DFT results

Within MACE-MPA-0 (machine-learned potential), TiMo$_2$ (I4/mmm, no. 139) (remark: without LO-TO splitting) is found to have a highest optical phonon frequency at Γ of 247 1/cm. Within GGA-PBEsol, MgRuGa (Amm2, no. 38) (remark: without LO-TO splitting) is found to have a highest optical phonon frequency at Γ of 365 1/cm. CdHg$_2$Zn$_2$S$_5$ (R3m, no. 160) was studied in PET-OMat-S (machine-learned potential) (remark: without LO-TO splitting), where its highest optical phonon frequency at Γ equals 316 1/cm. La$_2$Rh$_2$In$_3$ (C2/m, no. 12) was studied in MACE-MPA-0 (machine-learned potential) (remark: without LO-TO splitting), where its highest optical phonon frequency at Γ equals 172 1/cm. Within MACE-MPA-0 (machine-learned potential), Ni$_2$InSn$_2$ (Pmmn, no. 59) (remark: without LO-TO splitting) is found to have a highest optical phonon frequency at Γ of 181 1/cm. Ag2AsSe3 (Imm2) was studied in PET-MAD-S 1.6 (machine-learned potential) (remark: without LO-TO splitting), where its highest optical phonon frequency at Γ equals 254 1/cm. Within GGA-PBEsol, NaAgCdSe$_2$ (P3m1, no. 156) (remark: without LO-TO splitting) is found to have a highest optical phonon frequency at Γ of 171 1/cm. CdHg$_4$Se$_2$Te$_3$ (I-4m2, no. 119) was studied in Stillinger-Weber (force field) (remark: without LO-TO splitting), where its highest optical phonon frequency at Γ equals 204 1/cm. Within GGA-PBEsol, Au$_5$Al (P-62m, no. 189) (remark: without LO-TO splitting) is found to have a highest optical phonon frequency at Γ of 189 1/cm. Within PET-OMAD-S+D3(BJ) (machine-learned potential), RhSnTe (P2$_1$/c, no. 14) (remark: without LO-TO splitting) is found to have a highest optical phonon frequency at Γ of 246 1/cm. Zr$_6$NO$_2$ (Pnnm, no. 58) was studied in GGA-PBEsol (remark: without LO-TO splitting), where its highest optical phonon frequency at Γ equals 516 1/cm. Mg2Pd4Sn3 (C2/m) was studied in SevenNet-l3i5 (machine-learned potential) (remark: without LO-TO splitting), where its highest optical phonon frequency at Γ equals 210 1/cm. Within GGA-PBEsol, In$_2$Ga$_2$N$_3$As (Cm, no. 8) (remark: without LO-TO splitting) is found to have a highest optical phonon frequency at Γ of 542 1/cm. Within MEAM (force field), VPd (P4/nmm, no. 129) (remark: doubtful: it relaxed to a cell whose proportions differ from the given one's by over 8%; without LO-TO splitting) is found to have a highest optical phonon frequency at Γ of 251 1/cm. Ti$_8$Ta (I4/mmm, no. 139) was studied in MACE-MPA-0 (machine-learned potential) (remark: doubtful: it relaxed to a cell whose proportions differ from the given one's by over 8%; without LO-TO splitting), where its highest optical phonon frequency at Γ equals 178 1/cm. Ag$_6$Al (I4/mmm, no. 139) was studied in GGA-PBEsol (remark: without LO-TO splitting), where its highest optical phonon frequency at Γ equals 253 1/cm.